Computed values

When ZnTe2 (Pa-3, No. 205) (temperature: 600, bands: hse06, carriers: electrons, doping: 19) is calculated with AMSET without the carriers' screening of phonons (r2SCAN's bands fitted to HSE06's, with spin-orbit coupling), the fraction of electron scattering due to polar phonons in the pure crystal at 600 K is 86 %, the 1/τ_POP (electrons, pure crystal, 600 K) is 82.0 per ps and the AMSET-predicted Seebeck coefficient α at 600 K for 10¹⁹ cm⁻³ electron doping is -382 μV/K.